Simulation summary

According to rev-vdW-DF2, atomic H on mixed-terminated (Al/Rh) RhAl(110) precovered with 3.0 CH2CHCH2 species per nm² (simulation cell of 1.01 nm² in the surface plane) has a net QTAIM charge on the adsorbate of -0.39 e, an adsorption-induced work function shift Δφ of -0.04 eV and a highest-frequency harmonic mode of the adsorbate of 1051 cm⁻¹.